tetragonal CoRuNiGa3 in I4/mmm
functional: TM
remark: doubtful: it includes the strain energy of another functional's geometry
alloy formation enthalpy from the P4/mmm parent compounds Co2NiGa3 and Ru2NiGa3: -4.003 meV atom⁻¹